{"formula": "a-InGaZnO₄ at a low density of 5.53 g/cm³", "case": "O atom (bonded to 1 In, 1 Ga and 2 Zn; to 1 Ga and 2 Zn without the defect; 3.53 Å from the defect) at an O vacancy (charge 0; the missing O was bonded to 1 In, 2 Ga and 1 Zn; nearest metals Ga at 1.7 Å, Zn at 1.8 Å, In at 2.4 Å, Ga at 2.5 Å and Ga at 3.4 Å)", "xc": "r²SCAN", "remark": "not checked against measurements; a learned potential made the glass; with the core hole its sign may differ", "O 1s BE shift (initial state only) vs. mean O BE of the defect-free film [eV]": -0.17, "defect-induced initial-state shift in the O 1s binding energy of the same atom [eV]": 0.02}